Ba2SrIrSe6 (space group Fm-3m) by TM -> density of states N(E) averaged over approximately E_F ± 0.2 eV 1.402 states/eV per atom
TaPtCoZn (space group F-43m) by PBEsol (remark: not the ground state) -> density of states N(E) averaged over approximately E_F ± 0.2 eV 0.775 states/eV per atom, average Fermi velocity 2.527 10⁵ m/s, spin polarization near the Fermi level -19.92 %, c11 177.4 GPa, c12 240.8 GPa, c44 104.0 GPa
Sc3FeGa3Ge2 (space group P-62m) by LAK -> density of states N(E) averaged over approximately E_F ± 0.2 eV 0.240 states/eV per atom
Ba3C (space group Cmme) by rev-vdW-DF2 -> density of states N(E) averaged over approximately E_F ± 0.2 eV 1.262 states/eV per atom